Calculations on Ti3SiC2 on InGaP2(110) with DFT-r2SCAN yield an interfacial energy γ of -0.616 J/m².
With DFT-r2SCAN, we obtain for Eu on top of In₂AsP(001) an interfacial energy γ of -4.13 J/m².
With DFT-r2SCAN, we obtain for Au on top of CdZnTe₂(001) an interfacial energy γ of 0.626 J/m².
With DFT-r2SCAN, we obtain for Cr₃Si on top of BeTe(110) an interfacial energy γ of 2.35 J/m².
Calculations on Ru₂Si on top of BP(001) with DFT-r2SCAN yield an interfacial energy γ of 1.29 J/m².
Calculations on Cd on top of In₂AsP(110) with DFT-r2SCAN yield an interfacial energy γ of 0.449 J/m².
Calculations on Ag on ZnSe(001) with DFT-r2SCAN yield an interfacial energy γ of 0.756 J/m².
Calculations on CaSi on top of Si(001) with DFT-r2SCAN yield an interfacial energy γ of 0.583 J/m².
Calculations on Cr₃Si on top of ZnTe(110) with DFT-r2SCAN yield an interfacial energy γ of 2.27 J/m².
Calculations on Os on top of AlP(110) with DFT-r2SCAN yield an interfacial energy γ of 1.73 J/m².
With DFT-r2SCAN, we obtain for Mg on top of AlP(110) an interfacial energy γ of 0.173 J/m².
With DFT-r2SCAN, we obtain for Ta on top of Ge(001) an interfacial energy γ of 0.639 J/m².
With DFT-r2SCAN, we obtain for Yb₃Ge₅ on top of Si(111) an interfacial energy γ of 0.123 J/m².
Calculations on IrGe on top of AlAs(001) with DFT-r2SCAN yield an interfacial energy γ of 1.02 J/m².
With DFT-r2SCAN, we obtain for MoSi₂ on top of AlAs(110) an interfacial energy γ of 1.93 J/m².
Calculations on ZrGe₂ on top of InGaAs₂(001) with DFT-r2SCAN yield an interfacial energy γ of -0.187 J/m².